Calculated properties

orthorhombic Sr2Cu2Sn3 in Cmcm by DFT (r2SCAN) => g(E_F) 0.38 per eV per atom
tetragonal SrIr2SiAs in I4mm by DFT (r2SCAN) => g(E_F) 0.28 per eV per atom